- gallium(III) arsenide, V$_{As}$–P$_{As}$ complex, lowest-energy state along the hop path: PBEsol (remark: the same calculation in r2SCAN missed its lab check) relaxation volume of the defect with charge -1, electron chemical potential at the VBM -33.6 Å^3, trace of the relaxation volume tensor for q = -1, E$_{F}$ at the CBM -50.7 Å^3
- Ru (P63/mmc), interstitial H: r²SCAN relaxation volume in a 216-site supercell 2.3 Å^3, d$_{min}$(defect–Ru) 1.93 Å, Bader net charge of the hydrogen atom forming the defect -0.23 e
- beta-trisilicon tetranitride (P6$_{3}$/m, #176), Tc$_{Si}$, lowest formation energy configuration for each q: DD-r2SCAN (remark: not checked against measurements) relaxation volume of the defect with charge -1, electron chemical potential at the VBM 8.6 Å^3, trace of the relaxation volume tensor for q = -1, E$_{F}$ at the CBM 6.3 Å^3, slope of defect formation energy vs. (001) biaxial tensile strain, charge state -1, Fermi level at VBM -162 meV/%, strain derivative of the defect formation energy for uniaxial stress along [100] (tensile strain positive), charge state -1, E$_{F}$ at the VBM, minimum over defect orientations -128 meV/%, upper limit over orientations of the formation energy vs. tensile strain slope, uniaxial stress along [100], charge -1, Fermi energy at the valence band edge -6 meV/%
- indium gallium zinc oxide (P2/m, #10), Sn$_{Ga}$, ordered cation arrangement, most stable geometry at each charge q: DD-r2SCAN (remark: not checked against measurements) relaxation volume of the defect with charge +1, electron chemical potential at the VBM 9.2 Å^3, trace of the relaxation volume tensor for q = +1, E$_{F}$ at the CBM 12.9 Å^3, slope of defect formation energy vs. (001) biaxial tensile strain, charge state +1, Fermi level at VBM 5 meV/%, dE^f/dε under [100] uniaxial tension, charge state +1, E$_{F}$ = E$_{V}$ -7 meV/%